{"formula": "W5As4", "sg": "I4/m, tetragonal", "xc": "r2SCAN+SOC", "remark": "doubtful: it includes the strain energy of another functional's geometry", "heat of formation [eV atom⁻¹]": -0.02}
{"formula": "Rb5Cl4I", "sg": "C2/m, monoclinic", "xc": "PBEsol", "heat of formation [eV atom⁻¹]": -1.90}
{"formula": "PdNb2S2Se4", "sg": "C2/m, monoclinic", "xc": "r2SCAN-L", "remark": "doubtful: it includes the strain energy of another functional's geometry", "heat of formation [eV atom⁻¹]": -0.84}
{"formula": "Cd3ZnSe3Te", "sg": "Cm", "xc": "r2SCAN", "heat of formation [eV atom⁻¹]": -0.70}
{"formula": "CaIrGaAl", "sg": "R3m", "xc": "MACE-MPA-0 (machine-learned potential)", "heat of formation [eV atom⁻¹]": -0.61}
{"formula": "NbRu4CuAl4", "sg": "Amm2, orthorhombic", "xc": "PBEsol", "heat of formation [eV atom⁻¹]": -0.57}
{"formula": "Sr4NiPd3In4", "sg": "Pm, monoclinic", "xc": "SevenNet-l3i5 (machine-learned potential)", "heat of formation [eV atom⁻¹]": -0.56}
{"formula": "Sc2NbB6", "sg": "P6/mmm, hexagonal", "xc": "OFR2", "heat of formation [eV atom⁻¹]": -0.93}
{"formula": "pyrite-type GeN2", "sg": "Pa-3", "xc": "N12", "heat of formation [eV atom⁻¹]": 0.26}
{"formula": "LiTl2GaF6", "sg": "P-3m1, trigonal", "xc": "SevenNet-l3i5 (machine-learned potential)", "heat of formation [eV atom⁻¹]": -2.42}
{"formula": "AgBi2SbTe4", "sg": "I4/mmm, tetragonal", "xc": "PBEsol", "heat of formation [eV atom⁻¹]": -0.05}
{"formula": "Mg2Al3GaS4Se4", "sg": "P1, triclinic", "xc": "PBEsol", "heat of formation [eV atom⁻¹]": -1.01}
{"formula": "UMoC2", "sg": "Pnma, orthorhombic", "xc": "PET-OMat-S (machine-learned potential)", "heat of formation [eV atom⁻¹]": -0.41}
{"formula": "Cs2PdTe2", "sg": "Pbam", "xc": "HSE06", "heat of formation [eV atom⁻¹]": -0.99}
{"formula": "Ba2SnBiO6", "sg": "Fm-3m", "xc": "r2SCAN", "heat of formation [eV atom⁻¹]": -2.24}
{"formula": "Ca6SbP5", "sg": "P31m, trigonal", "xc": "PBEsol", "heat of formation [eV atom⁻¹]": -1.05}
{"formula": "Ti3RhZn2", "sg": "P4mm, tetragonal", "xc": "HSE06", "remark": "doubtful: it includes the strain energy of another functional's geometry", "heat of formation [eV atom⁻¹]": -0.44}
{"formula": "ZrNbN2", "sg": "P6_3mc, hexagonal", "xc": "LDA", "remark": "doubtful: it includes the strain energy of another functional's geometry", "heat of formation [eV atom⁻¹]": -1.67}
{"formula": "Au3Sn2Sb", "sg": "C2/c, monoclinic", "xc": "HSE06", "remark": "doubtful: it includes the strain energy of another functional's geometry", "heat of formation [eV atom⁻¹]": -0.06}
{"formula": "Y2Cr3FeCo2C2", "sg": "Fmmm, orthorhombic", "xc": "HSE06", "remark": "not the ground state; doubtful: the cell isn't fully relaxed", "heat of formation [eV atom⁻¹]": 0.16}
{"formula": "RuSn", "sg": "Pm-3m, cubic", "xc": "r2SCAN+SOC", "heat of formation [eV atom⁻¹]": -0.06}
{"formula": "CsRb3Ba4As2Sb2", "sg": "I4mm, tetragonal", "xc": "LDA", "remark": "doubtful: it includes the strain energy of another functional's geometry", "heat of formation [eV atom⁻¹]": -0.72}
{"formula": "Mg2Cd3Se2Te3", "sg": "Imm2, orthorhombic", "xc": "SCAN+rVV10", "remark": "doubtful: it includes the strain energy of another functional's geometry", "heat of formation [eV atom⁻¹]": -0.75}
{"formula": "PbSbO2Cl", "sg": "Cmcm, orthorhombic", "xc": "MS0", "heat of formation [eV atom⁻¹]": -1.34}